First-principles data

At the r2SCAN+rVV10 level, a Cl atom (in Cl2MoO; bonded to Mo; accepting an H bond from O) of the adsorbed product of the step O-MoOCl3* + H → O-MoOCl2* + HCl (earlier: MoOCl4 binds at O-H and loses Cl as HCl) on silanol-terminated SiO2 (α-cristobalite, (101) face) with 4.9 single ≡Si–OH sites per nm² (adsorbed at a surface density of 0.61 × 10¹⁴ per cm²) (remark: the product may have lower forms) shows a Cl–Mo bond length of 2.32 angstrom, a H···A hydrogen-bond length (accepted from O) of 2.41 angstrom and a perpendicular height above the outermost heavy atom of the adsorbate-free substrate of 1.3 angstrom.